First-principles data

Crystal  Space group  Case  Theory  Remark  Total carbon spin population [electrons]  Total nitrogen spin population [electrons]  Total phosphorus spin population [electrons]  Total silicon spin population [electrons]
4H-silicon carbide  P63mc, hexagonal  P_C–N_C center, 4H, charge state +1, S = 1/2, hh configuration on the C sublattice, approx. C1 symmetry  DD-PBE0 on HSE06 geometries  sensitive to the k-mesh  0.26  0.05  0.02  0.68